{"formula": "aqueous [GeF3]⁻", "case": "trigonal pyramidal, singlet", "xc": "B3LYP-D4/C-PCM with no outer waters", "bond length from Ge to F [Å]": 1.874}